Simulation summary

Task: estimate the PBEsol result for PtCu (No. 187).
Answer: ρλ figure of merit for basal-plane transport 6.802 10⁻¹⁶ Ω m² and out-of-plane (c-axis) ρλ product 12.66 10⁻¹⁶ Ω m²

Task: estimate the LDA result for Si5C7 (Amm2) (at 1 GPa).
Answer: electronic density of states near the Fermi level (within about 0.4 eV) 0.230 states/eV per atom

Q: What does HSE06@PBE give for ZnBa₂Sb₂ (No. 72)?
A: The theoretical E_gap is 0.8 eV.

Q: What does vdW-DF-cx give for Pt₃IrGe₂Si₂ (No. 6)?
A: The ΔH_f is -0.5 eV per atom.